Calculated properties

| formula | space group | case | method | volume [Å³ per atom] |
|---|---|---|---|---|
| Ga2Al4P3As3 | Pm | -0.5% biaxial strain in the (001) plane | DFT-PBEsol | 21 |
| HfSn4S4Se6 | P3m1 | -1% biaxial strain in the (0001) plane | r2SCAN+D3(BJ) | 24 |